polar Pca2₁ phase of ZrO$_{2}$ with 3.12 cat.% Sr and 6.25 cat.% Nb, zero external stress, one Zr$_{29}$Nb$_{2}$SrO$_{64}$ SQS supercell, one domain, index 1 for the long axis and 3 for the polar axis, pointing along P relative to fluorite by DFT-LDA (remark: not checked against measurements) -> elastic modulus C11 384 GPa, elastic modulus C22 379 GPa, elastic modulus C33 354 GPa, elastic modulus C23 129 GPa, elastic modulus C13 123 GPa, elastic modulus C12 160 GPa
SnS-type monolayer of Sn$_{2}$SeTe (Sn and Se above, Sn and Te below), coherent P → −P switching at fixed lattice parameters, s the all-atom path length by r2SCAN+rVV10 (remark: not checked against measurements) -> cation off-centring along the armchair axis at path coordinate s = 0.1 Å 0.31 angstrom, cation off-centring along the armchair axis at path coordinate s = 0.2 Å 0.25 angstrom, cation off-centring along the armchair axis at path coordinate s = 0.32 Å 0.17 angstrom, cation off-centring along the armchair axis at path coordinate s = 0.42 Å 0.09 angstrom, cation off-centring along the armchair axis at path coordinate s = 0.52 Å 0.00 angstrom
HfC in Fm-3m, interstitial Ge by optB86b-vdW on r2SCAN geometries (remark: not checked against measurements; it pushes an atom of C off its site) -> solution energy of Ge relative to bulk Ge 6.64 eV
hydroxylated bixbyite In2O3(111), with 3.4 bridging OH per nm², etch step *In + *OH + HF(g) + HF(g) → *In-F + HF(g) + H2O(g) (HF turning OH into H2O, with a second HF as the proton's relay), 1.78 nm² cell by r2SCAN+rVV10 (remark: the saddle covers only a later part of the step; the saddle may be that of another motion) -> zero-point correction to the activation barrier (from the start of the path) -0.03 eV, transition-state ZPVE relative to that of the separated reactants 0.18 eV